Computed values

Formula & Case & Theory & Remark & Length of the O–C bond [Å] & Distance from adsorbate O to the bonded surface Si atom [Å] & Vertical distance above the highest heavy atom of the adsorbate-free surface [Å] \\
\hline
dried amorphous SiO2, with strained, exposed Si and 1.4 free OH per nm² & O atom (in CO2; bonded to C, and to Si of the surface) of reacted CO2 (inserted into a surface Si-O bond), coverage 0.69 per nm² & r²SCAN+rVV10 & one small patch, and a learned potential made the glass; the surface is metastable, as it has a lower form; other products may be lower & 1.34 & 1.66 & -0.1 \\